Compound, Symmetry, Theory, ρ [g cm⁻³], Formation energy with respect to competing phases [meV per atom], Energy of cohesion [eV atom⁻¹], DOS at the Fermi level [per eV per atom]
Al5BiP4 (aluminum bismuth phosphide), R-3m, r2SCAN+rVV10, 4.34, 267, 3.86, 0.26
SrY2BiSe6 (strontium yttrium bismuth selenide), P-1, r²SCAN, 5.10, 38, 4.41, 0.02